Calculated properties

## CdCrSi4O10 (P4/ncc)
HISS results
mean electron effective mass: 0.55 electron masses

## Al<sub>4</sub>Pd<sub>5</sub>Y (P4/mmm, tetragonal)
GGA-PBEsol results
volume: 15 Å³ per atom

## Lu<sub>3</sub>Si<sub>2</sub>Zn<sub>4</sub> (P-62m, hexagonal)
HSE results
lowest optical phonon at the zone centre (negative if imaginary): 91.87 cm⁻¹

## HfN<sub>2</sub>Y (R-3m, rhombohedral)
r²SCAN results
volume: 13 Å³ per atom

## Al<sub>2</sub>CoPd<sub>6</sub> (Fmmm, orthorhombic)
GGA-PBEsol results
remark: not the ground state; without LO-TO splitting
highest zone-center phonon frequency: 323 cm⁻¹

## Pt5Al (Cmmm)
r²SCAN results
remark: doubtful: the average over energy may be far from the value at the Fermi level itself, and can even change the other way
density of states within about 0.2 eV of the Fermi level: 0.774 states/eV per atom

## BaBiLiTe<sub>3</sub> (P2<sub>1</sub>/m, monoclinic)
r²SCAN results
density: 5.797 g/cm³
mean distance to the nearest neighbour: 3.029 Å
lattice constant a: 9.483 Å
lattice constant b: 4.588 Å
lattice constant c: 10.03 Å
β of the conventional cell: 104.8 °

## ordered ZnS<sub>0.4</sub>Se<sub>0.2</sub>Te<sub>0.4</sub> (Cm, monoclinic)
Stillinger-Weber (force field) results
shear modulus (Hill average): 32.85 GPa
Young's modulus (Hill average): 87.49 GPa
Poisson's ratio (Hill average): 0.332
longitudinal speed of sound in a polycrystal: 5.092 km/s
transverse speed of sound in a polycrystal: 2.555 km/s
elastic Debye temperature: 296.1 K